Crystal & Space group & Case & Method & Remark & Result \\
\hline
cubic struvite analogue CsMgAsO$_{4}$·6H$_{2}$O & - & electrons & r2SCAN with spin–orbit coupling & - & thermoelectric power at 600 K and a carrier density of 1e+18 cm⁻³ -498 μV K⁻¹; thermoelectric power at 600 K and a carrier density of 1e+19 cm⁻³ -302 μV K⁻¹; thermoelectric power at 600 K and a carrier density of 1e+20 cm⁻³ -127 μV K⁻¹ \\
Fe2AlB2 & Cmmm & at 300 K & r2SCAN & metallic, and in good metals electrons carry most of the heat; the lattice part leaves out scattering by electrons, so may be too high & PBEsol Wiedemann-Franz electronic thermal conductivity κ$_{el}$ at room temperature 23 W m⁻¹ K⁻¹; κ$_{L}$ along a 55 W m⁻¹ K⁻¹; κ$_{L}$ along b 29 W m⁻¹ K⁻¹; c-axis phonon thermal conductivity k$_{ph}$ 50 W m⁻¹ K⁻¹ \\
AgBiS2 & R-3m & electrons & r2SCAN with spin–orbit coupling & The undoped crystal's own electrons and holes change the coefficient by 10 μV/K or more up to 10¹⁹ per cm³ at 600 K and up to 10²⁰ at 900 K, and the second set's often at heavier doping and lower temperature too. Those values, of which some even have their sign reversed, hang on the gap, and on giving electrons and holes the same relaxation time. r2SCAN usually makes a gap too narrow. HSE06 gives these bands a gap of 0.67 eV & thermoelectric power at 900 K and a carrier density of 1e+18 cm⁻³ 127 μV K⁻¹; thermoelectric power at 900 K and a carrier density of 1e+19 cm⁻³ 24 μV K⁻¹; thermoelectric power at 900 K and a carrier density of 1e+20 cm⁻³ -180 μV K⁻¹; thermoelectric power at 900 K and a carrier density of 1e+21 cm⁻³ -95 μV K⁻¹ \\
Hg$_{3}$S$_{2}$F$_{2}$ & I2$_{1}$3 & electrons & r2SCAN with spin–orbit coupling & - & thermoelectric power at 600 K and a carrier density of 1e+18 cm⁻³ -451 μV K⁻¹; thermoelectric power at 600 K and a carrier density of 1e+19 cm⁻³ -258 μV K⁻¹; thermoelectric power at 600 K and a carrier density of 1e+20 cm⁻³ -96 μV K⁻¹ \\
ScCu$_{3}$O$_{6}$ & Cmmm & - & r2SCAN and HSE06 & - & ν of the strongest IR band 410 1/cm; band strength A of the most intense IR absorption 1115 km/mol; combined IR intensity of all vibrational modes 5622 km/mol; highest LO frequency of the IR-active modes 701 1/cm \\
Ca$_{3}$Al$_{2}$Se$_{6}$O$_{18}$ & R$\bar{3}$c & temp. 600 K & r2SCAN & - & cutoff frequency for 50% of the phonon heat transport in 100 nm grains 52 1/cm; cutoff frequency for 90% of the phonon heat transport in 100 nm grains 125 1/cm \\
beta-lithium metastannate & - & electrons & HSE06 with spin–orbit coupling & - & thermoelectric power at 600 K and a carrier density of 1e+18 cm⁻³ -479 μV K⁻¹; thermoelectric power at 600 K and a carrier density of 1e+19 cm⁻³ -284 μV K⁻¹; thermoelectric power at 600 K and a carrier density of 1e+20 cm⁻³ -114 μV K⁻¹ \\
Ga$_{2}$Pd$_{2}$Sm & I4/mmm & - & r2SCAN & - & a-axis plasma energy 5.4 eV; c-axis plasma frequency 5.6 eV \\